r²SCAN+rVV10 predicts that the etch step (*Si)3SiH + H2O(g) → (*Si)2SiH(OH) + *SiH (H2O breaking the Si-Si back bond) on Si(111) with one H bonded to every outermost Si atom (surface area of 1.15 nm² per cell) (remark: not checked against measurements) has an adsorption energy before reaction (negative if bound) of -0.11 eV and a reaction energy from the separated reactants to the product of 0.09 eV. ωB97M-V//r²SCAN+rVV10 predicts that the etch step (*O)2SiF2 + HCOOH(g) → (*O)SiF2(OCHO) + *OH (HCOOH breaking the Si-O back bond) on α-quartz SiO$_{2}$(0001) with a geminal silanol density of 9.7 × 10^14 OH/cm² (surface area of 1.44 nm² per cell) (remark: not checked against measurements) has an adsorption energy before reaction (negative if bound) of -0.69 eV, a reaction energy from the separated reactants to the product of 0.63 eV and a ΔE$_{rxn}$ (separated reactants → product, most favourable site found) of 0.10 eV.